At the r²SCAN level, Sc$_2$NiVO$_6$ [R3, rhombohedral] shows a net moment of 0.30 μB/atom.
At the PBEsol level, CuSnSb2 [I-42d] shows a bulk modulus of 55 GPa.
According to rMS-RPBEl, Nb$_6$MnTl [Pm$\bar{3}$, cubic] has a density of states within about 0.2 eV of the Fermi level of 0.672 states/eV per atom.
At the N12 level, Cd$_3$ZnS$_3$Te [P3m1, trigonal] (+2% uniaxial deformation along [11$\bar{2}$0]) shows a volume of 25.7 Å³/atom.